Calculated properties

LuPuO4 (R-3m) by HSE06 => calculated minimum direct band gap 2.96 eV
GaBe2PN4(110) slab (I-4) by r2SCAN => IP 5.95 eV
Ti5C4O2 (R-3m) by r2SCAN => crystallographic density D_x 4.49 g/cm3, formation energy with respect to competing phases 98 meV atom⁻¹, atomization energy per atom 6.97 eV/atom, D(E_F) 0.10 per eV per atom
Ru3V(001) slab (C2/m), sites: 2 by RPA, on RPBE's structures => ΔE_ads of CO at the RPA level -1.21 eV
CoCrSi2 (P21) by r2SCAN => mean atomic volume 11.3 Å3/atom
Pt4Zn5Mg3O16 (Cm) by r2SCAN => formation energy from the elements -1.52 eV/atom
Cs7CaTe5F23 (P-1) by r2SCAN+rVV10 => formation energy from the elements -2.59 eV/atom
marcasite FeTe2 (Pnnm) by HSE06 => calculated electronic band gap 1.08 eV; vs observed: band gap = 0.92 eV (marcasite, polycrystal, thermal gap, from data above 600 K)
NiLaGe (I41md) by r2SCAN => crystallographic density D_x 7.08 g/cm3, formation energy with respect to competing phases -28 meV atom⁻¹, atomization energy per atom 4.92 eV/atom, D(E_F) 0.75 per eV per atom
PtGe2Si3As2 (P-1) by r2SCAN => clamped-ion permittivity ε_∞ computed with the r2SCAN functional 21.61
MnAg2SiSe4 (Pmn21) by r2SCAN+rVV10 => modulus of rigidity 13 GPa, modulus of elasticity 35 GPa
Be2ZnMgTe4 (P21) by r2SCAN+rVV10 => net magnetization 0.00 μB/atom
Hf9Li3N11(001) slab (P2/m), slab: large by RPBE => ΔE_ads(CO) at the RPBE level -0.36 eV
Al2PdBa2Si3S12 (I4/mcm) by r2SCAN => modulus of rigidity 12 GPa, modulus of elasticity 32 GPa
Sn2HfO6 (Pmma) by the study of doping limits (r2SCAN, against HSE06's band edges) => p-type doping limit relative to the valence band maximum 0.75 eV
IrZr(101) slab (Cmcm) by r2SCAN => E_vac − E_F 3.89 eV
perovskite calcium hafnate, H_{i} defect by derived from HSE06, and from the study of a defect (r2SCAN, against HSE06's band edges) => H⁺ formation energy at the hydrogen donor level 2.34 eV
SnBa6O2(11-2) slab (C2/m) by r2SCAN+rVV10 => E_vac − E_F 2.31 eV
GaSc2SiSe4 (P-3m1) by HSE06 => calculated electronic band gap 1.24 eV
magnesium aluminate (Imma) by r2SCAN => formation energy from the elements -3.22 eV/atom; vs observed: MgAl2O4 (spinel, Fd-3m): formation enthalpy = -2300.3 kJ/mol (298 K, internally consistent dataset, optimised value)
Ru3Al2Si3 (P-4n2) by HSE06 => calculated minimum direct band gap 0.86 eV, bandgap calculated with spin–orbit coupling (SOC) 0.85 eV
TcVNiO7(110) slab (P213) by HSE06, as a correction to r2SCAN+U+rVV10 => ionization energy (HSE06) 8.36 eV, HSE06 electron affinity of the most stable surface 5.56 eV
PaLuO4 (P4/mmm) by r2SCAN => mean atomic volume 12.5 Å3/atom
HgAgPd4Y (I-4m2) by r2SCAN => mean atomic volume 18.0 Å3/atom